Simulation summary

DFT-PBEsol run on AlGa4In2Sb7 (R3m), biaxial ε∥ = +4.5%, (11-20) plane finished: volume per atom = 32 Å3/atom
DFT-PBEsol run on InCuIrTi (F-43m), at the lattice parameters of ZrIrCuIn finished: electronic DOS in a window of about ±0.2 eV centered on the Fermi energy = 0.906 states/eV per atom, average Fermi velocity = 2.732 10⁵ m/s, Voigt–Reuss–Hill shear modulus = 17.71 GPa, polycrystalline Young's modulus (Hill) = 50.56 GPa, elastic stiffness coefficient c11 = 128.1 GPa, elastic stiffness coefficient c12 = 110.3 GPa
DFT (r2SCAN) run on Al4NiRh3 (P4/mmm) finished: elastic stiffness coefficient c33 = 276.7 GPa, elastic stiffness coefficient c44 = 121.5 GPa, Hill-averaged Poisson ratio = 0.296, aggregate compressional wave velocity VP = 6.585 km s⁻¹, transverse elastic wave velocity in the polycrystal = 3.543 km s⁻¹, θD^el = 502.7 K
DFT (r2SCAN) run on GaNiRu2Zr4 (R-3m), +0.8% [0001] uniaxial strain finished: electronic DOS in a window of about ±0.2 eV centered on the Fermi energy = 0.746 states/eV per atom, strain-induced change in total energy = 0.378 meV/atom, axial stress under uniaxial loading (tensile positive) = 0.857 GPa
DFT (r2SCAN) run on GaMo2C MAX phase (P6_3/mmc), [1-100], [11-20] shear strain component = +4.5% finished: calculated E_gap = 0.0 eV; vs observed: unstrained GaMo2C (MAX phase, P63/mmc): band gap 0 eV (a metal, no gap)
PET-OMat-S (machine-learned potential) run on GaAlLi2Te4 (Pc) finished: K0 = 27 GPa
hybrid DFT (HSE06) run on MoMgF6 (P-31c), (0001)-plane biaxial strain: +1.6%, cell clamped out of plane finished: average nearest-neighbor distance = 1.962 Å, minimum distance from F to its nearest neighbors = 1.955 Å, longest center-to-vertex distance in the F coordination polyhedron = 2.010 Å
hybrid DFT (HSE06) run on Zr3GeO8 (I-42m) finished: calculated E_gap = 5.8 eV
PBEsol+SOC run on InCuAu2 (P4/mmm), at the lattice parameters of Ni2CuIn finished: electronic DOS in a window of about ±0.2 eV centered on the Fermi energy = 0.249 states/eV per atom
MS2 run on BaYCu2Ga2 (P-3m1) finished: electronic DOS in a window of about ±0.2 eV centered on the Fermi energy = 0.696 states/eV per atom
DFT (r2SCAN) run on Al2Au2InP5 (C222_1) finished: crystallographic density Dx = 5.509 g cm⁻³, average nearest-neighbor distance = 2.385 Å, unit cell dimension a = 5.491 Å, b = 28.73 Å, c = 5.484 Å, average of the 4 shortest interatomic distances from the Au site = 2.418 Å
MS-B86bl run on Co4GeSi (P4/mmm), on the lattice of Pt4GeSi finished: electronic DOS in a window of about ±0.2 eV centered on the Fermi energy = 0.539 states/eV per atom, spin polarisation in the vicinity of the Fermi level = 18.74 %, max. atomic spin moment ms = 1.359 μ_B